DFT results

Q: What does PBE+U give for NiYBO4 (Pnma)?
A: The atomic volume is 11.6 Å^3/atom.

Task: estimate the AM05 result for GaInSc2Se6 (P-3m1).
Answer: atomic volume 25.9 Å^3/atom